Computed values

zinc-blende GaP [F-43m], Fe on Ga's site
functional: HSE06 hybrid DFT
remark: less sure for a partly filled d or f shell; this method missed its lab check
transition level ε(0/-) measured from the VBM: 0.68 eV
transition level ε(0/-) measured down from the CBM: 1.58 eV
measured: GaP (F-43m): defect level above the valence band = 0.87 eV (for Fe, deep acceptor, Fe on Ga site, 5E ground state of Fe- (3d6), optical absorption), defect level below the conduction band = 0.26 eV (for Fe, acceptor, one of two levels)

reaction TaCl3(NH2)(g) + e⁻ → TaCl3⁺(g) + NH2⁻(g) + e⁻
functional: ωB97M-V//ωB97X-D3(BJ)
remark: not checked against measurements
Eth (thermochemical, 0 K): 11.03 eV

Mg-doped tetragonal (P42/nmc) ZrO2 with Mg on 6.25% of cation sites and compensating vacancies on 3.12% of O sites, σ = 0, single SQS configuration, Zr30Mg2O62
functional: HSE06 hybrid DFT
remark: not checked against measurements
min(apc, bpc, cpc): 5.075 Å
intermediate axis length of the pseudocubic unit cell: 5.079 Å
longest pseudocubic lattice parameter: 5.164 Å

non-crystalline In2O3, O atom (bonded to 3 In; 2.46 Å from the defect) at interstitial H (charge -1; as a hydroxyl; nearest metals In at 2.6 Å, In at 2.7 Å, In at 2.7 Å, In at 3.2 Å and In at 3.2 Å)
functional: LAK on r²SCAN geometries
remark: such values missed their lab check; a learned potential made the glass; it may ionize in a larger cell; metals trap two of the electrons, and in HSE06 such forms are almost never as stable as charge +1; includes a lasting rearrangement of the glass
¹⁷O QCC (C_Q): 2.48 MHz

YRh3B2 [P6/mmm], after r2SCAN structural relaxation
functional: HSE06 + Boltzmann transport with a constant mean free path
remark: not checked against measurements
relative resistivity change in a transverse magnetic field (orbital effect, averaged over three axes, B times mean free path of 100 T nm): 1.4 %
relative resistivity change in a transverse magnetic field (orbital effect, averaged over three axes, B times mean free path of 1000 T nm): 45 %
orbital contribution to the longitudinal magnetoresistance at Bλ = 100 T nm, averaged over x, y and z: 0.69 %
orbital contribution to the longitudinal magnetoresistance at Bλ = 1000 T nm, averaged over x, y and z: 14 %

non-crystalline In-Zn oxide of metal composition In:Zn = 1:3, In atom (bonded to 6 O at 2.11 to 2.38 Å), defect-free, melt-quenched sample 2
functional: r²SCAN with semicore states
remark: such values missed their lab check, which had only other elements; a learned potential made the glass
indium-115 quadrupolar coupling C_Q: 236 MHz

gas-phase dissociation InMe3(NH3)⁻ (in loosely held pieces) → InMe3⁻ + NH3
functional: ωB97M-V//ωB97X-D3(BJ)
remark: not checked against measurements; the ion is at best metastable; a dipole-bound anion wouldn't show in this basis
energy of dissociation at 0 K: 0.19 eV

the reaction Ti(CH3CH(CH2)CH3)Cl3* → Ti(CH3C(CH2)CH3)Cl3* + H* on Al-terminated Al3Ti(110)
functional: optB88-vdW//rev-vdW-DF2
remark: the same calculation in rev-vdW-DF2 missed its lab check; further bonds break past the saddle
Ea from the adsorbed reactant: 0.74 eV